Calculated properties

At the transition-state theory on r2SCAN+rVV10 level, the reaction N-H* + Ru(dmbd)(CO)3 → N-Ru(CO)3(dmbd·H)* (Ru(dmbd)(CO)3 = tricarbonyl(2,3-dimethylbutadiene)ruthenium) on a-Si3N4 with 4.3 NH2/nm² and 4.3 NH/nm² (supercell area 1.16 nm², p_gas = 10 Pa) (remark: this method missed its lab check on sticking probabilities; a lower path may exist; its edge-sharing tetrahedra may be unusually reactive; one patch of a glass that a learned potential made; the slab has a lower form; with estimated vibrations) shows a log10(ν / s⁻¹) of the reaction out of the adsorbed state at 250 °C of 13.6 and a log10 of the forward rate constant from the adsorbed state (s⁻¹) at 250 °C of -4.1. According to transition-state theory on r2SCAN+rVV10, the reaction Hf(NMe2)4 → HfC4H12N2* + C2H6N* + C2H6N* (Hf(NMe2)4 = tetrakis(dimethylamido)hafnium) at a full inhibitor layer of butanethiol (bound by BuSH → C4H9S* + H*; 0.7 per nm²) on dried a-SiO2 with strained, exposed Si sites and 1.4 free OH/nm² (supercell area 1.45 nm², p_gas = 10 Pa) (remark: not checked against measurements; an unconfirmed saddle; one patch of a glass that a learned potential made; the slab has a lower form; with estimated vibrations) has a log10(ν / s⁻¹) of the reaction out of the adsorbed state at 250 °C of 13.1 and a log10 of the forward rate constant from the adsorbed state (s⁻¹) at 250 °C of 3.7. At the transition-state theory on r2SCAN+rVV10 level, the reaction O-H* + Hf(NMe2)4 → O-Hf(NMe2)3* + HNMe2 (Hf(NMe2)4 = tetrakis(dimethylamido)hafnium) at a full inhibitor layer of butylphosphonic acid (bound by BuPO3H2 + OH* → PC4H10O3* + H2O; 5.4 per nm²) on amorphous Al2O3 with 7.2 OH per nm² (1.11 nm² cell, gas at 10 Pa) (remark: not checked against measurements; from a constrained structure, not a true saddle; one patch of a glass that a learned potential made; the reference layer relaxed to a lower form; the slab has a lower form; with estimated vibrations) shows a log10(ν / s⁻¹) of the reaction out of the adsorbed state at 250 °C of 9.9 and a log10 of the forward rate constant from the adsorbed state (s⁻¹) at 250 °C of -125.8. According to transition-state theory on r2SCAN+rVV10, the reaction HfCp(NMe2)3 → Hf(C5H5)(NMe2)2* + NMe2* (HfCp(NMe2)3 = (cyclopentadienyl)tris(dimethylamido)hafnium) at a full inhibitor layer of methanesulfonic acid (bound by MeSO3H → CH3SO3* + ½ H2; 6.1 per nm²), less one molecule per cell, on clean tungsten (110) surface (supercell area 1.48 nm², p_gas = 10 Pa) (remark: not checked against measurements; a lower path may exist; from a constrained structure, not a true saddle; the inhibitors move aside, over an unknown barrier; with estimated vibrations) has a log10(ν / s⁻¹) of the reaction out of the adsorbed state at 250 °C of 8.2 and a log10 of the forward rate constant from the adsorbed state (s⁻¹) at 250 °C of -49.4. At the transition-state theory on r2SCAN+rVV10 level, the reaction Ru(chd)(CO)3 → Ru(chd)(CO)3* (between the inhibitors; Ru(chd)(CO)3 = tricarbonyl(1,3-cyclohexadiene)ruthenium) at a full inhibitor layer of trimethoxy(propyl)silane (bound by Si(nPr)(OMe)3 → SiC6H15O3* + ½ H2; 1.9 per nm²) on clean ruthenium (0001) surface (supercell area 1.57 nm², p_gas = 10 Pa) (remark: not checked against measurements; from a constrained structure, not a true saddle; the inhibitors move aside, over an unknown barrier; the top may be a constrained point on the way into the layer; with estimated vibrations) shows a log10(ν / s⁻¹) of the reaction out of the adsorbed state at 250 °C of 12.1 and a log10 of the forward rate constant from the adsorbed state (s⁻¹) at 250 °C of -0.6. According to transition-state theory on r2SCAN+rVV10, the reaction [C4H10O3P]* + Mo(PhEt)2 → [C4H10O3P]Mo(PhEt)* + PhEt (Mo(PhEt)2 = bis(ethylbenzene)molybdenum) at a full inhibitor layer of butylphosphonic acid (bound by BuPO3H2 → PC4H10O3* + ½ H2; 5.6 per nm²) on bare TiN(100) (1.78 nm² cell, gas at 10 Pa) (remark: not checked against measurements; from a constrained structure, not a true saddle; with estimated vibrations) has a log10(ν / s⁻¹) of the reaction out of the adsorbed state at 250 °C of 12.8 and a log10 of the forward rate constant from the adsorbed state (s⁻¹) at 250 °C of -69.4. At the transition-state theory on r2SCAN+rVV10 level, the reaction [C5H13O2Si]* + Ru(tmm)(CO)3 → [C5H13O2Si]Ru(tmm)(CO)2* + CO (Ru(tmm)(CO)3 = tricarbonyl(trimethylenemethane)ruthenium) at a full inhibitor layer of trimethoxy(propyl)silane (bound by Si(nPr)(OMe)3 + H* → SiC5H13O2* + CH4O; 1.6 per nm²) on a-Ta2O5 with a surface OH coverage of 4.7 per nm² (supercell area 1.27 nm², p_gas = 10 Pa) (remark: not checked against measurements; an unconfirmed saddle; one patch of a glass that a learned potential made; the slab has a lower form; with estimated vibrations) shows a log10(ν / s⁻¹) of the reaction out of the adsorbed state at 250 °C of 13.3 and a log10 of the forward rate constant from the adsorbed state (s⁻¹) at 250 °C of -4.9. At the transition-state theory on r2SCAN+rVV10 level, the reaction HBpin → C6H12BO2* + H* (by C-H scission; HBpin = pinacolborane) on clean copper (111) surface (supercell area 0.88 nm², p_gas = 10 Pa) (remark: this method missed its lab check on sticking probabilities; with estimated vibrations) shows a log10(ν / s⁻¹) of the reaction out of the adsorbed state at 250 °C of 13.0 and a log10 of the forward rate constant from the adsorbed state (s⁻¹) at 250 °C of 0.7. According to transition-state theory on r2SCAN+rVV10, the reaction SiMe3(NMe2) → SiC4H12N* + CH3* (SiMe3(NMe2) = (dimethylamino)trimethylsilane) on clean molybdenum (110) surface (supercell area 1.12 nm², p_gas = 10 Pa) (remark: this method missed its lab check on sticking probabilities; with estimated vibrations) has a log10(ν / s⁻¹) of the reaction out of the adsorbed state at 250 °C of 11.0 and a log10 of the forward rate constant from the adsorbed state (s⁻¹) at 250 °C of 6.7. At the transition-state theory on r2SCAN+rVV10 level, the reaction Si2H6 → SiH2(SiH3)* + H* (opening one of the surface's Si-Si bonds) on Si(110):H with one Si–H bond per top-layer atom (supercell area 1.25 nm², p_gas = 10 Pa) (remark: this method missed its lab check on sticking probabilities; with estimated vibrations) shows a log10(ν / s⁻¹) of the reaction out of the adsorbed state at 250 °C of 11.7 and a log10 of the forward rate constant from the adsorbed state (s⁻¹) at 250 °C of -11.8. At the transition-state theory on r2SCAN+rVV10 level, the reaction MoO2Cl2 → MoOCl2* + O* on clean cobalt (0001) surface (supercell area 0.84 nm², p_gas = 10 Pa) (remark: this method missed its lab check on sticking probabilities; with estimated vibrations) shows a log10(ν / s⁻¹) of the reaction out of the adsorbed state at 250 °C of 13.2 and a log10 of the forward rate constant from the adsorbed state (s⁻¹) at 250 °C of 5.5. According to transition-state theory on r2SCAN+rVV10, the reaction O-H* + Ru(tmm)(CO)3 → O-Ru(CO)3(tmm·H)* (Ru(tmm)(CO)3 = tricarbonyl(trimethylenemethane)ruthenium) at a full inhibitor layer of aniline (bound by aniline + OH* → C6H6N* + H2O; 4.2 per nm²) on a-HfO2 with a surface OH coverage of 6.7 per nm² (supercell area 1.19 nm², p_gas = 10 Pa) (remark: not checked against measurements; from a constrained structure, not a true saddle; one patch of a glass that a learned potential made; with estimated vibrations) has a log10(ν / s⁻¹) of the reaction out of the adsorbed state at 250 °C of 11.9 and a log10 of the forward rate constant from the adsorbed state (s⁻¹) at 250 °C of -31.7. According to transition-state theory on r2SCAN+rVV10, the reaction O-H* + Mo(NtBu)2(NMe2)2 → O-Mo(NtBu)(NHtBu)(NMe2)2* (Mo(NtBu)2(NMe2)2 = bis(tert-butylimido)bis(dimethylamido)molybdenum) on hydroxylated m-ZrO2(-111) slab carrying 4.5 bridging OH per nm² (supercell area 1.33 nm², p_gas = 10 Pa) (remark: this method missed its lab check on sticking probabilities; includes a rearrangement of the surface) has a log10(ν / s⁻¹) of the reaction out of the adsorbed state at 250 °C of 12.0 and a log10 of the forward rate constant from the adsorbed state (s⁻¹) at 250 °C of 9.5.